DFT results

* amorphous Si3N4 surface with 4.3 NH2 nm⁻² and 4.3 NH nm⁻², reaction N-H* + Ru(cymene)(chd) → N-Ru(chd)(cymene·H)* (Ru(cymene)(chd) = (1,3-cyclohexadiene)(p-cymene)ruthenium), 1.16 nm² supercell, gas pressure 10 Pa: transition-state theory on HSE06-D3(BJ)//r²SCAN+rVV10 (remark: r2SCAN+rVV10 missed its lab check on sticking probabilities; a lower path may exist; crowded by its periodic images; its edge-sharing tetrahedra may be unusually reactive; one patch of a glass that a learned potential made; the product can fall back, so it assumes a further step that takes 1 s; the saddle may be that of another motion; the slab has a lower form; with estimated vibrations) log10 of the net rate per site in s⁻¹, ignoring competing reactions (150 °C) -19.4, log10 of the net rate per site in s⁻¹, ignoring competing reactions (250 °C) -18.5, log10 of the net rate per site in s⁻¹, ignoring competing reactions (350 °C) -17.9, log10 of the net rate per site in s⁻¹, ignoring competing reactions (450 °C) -17.5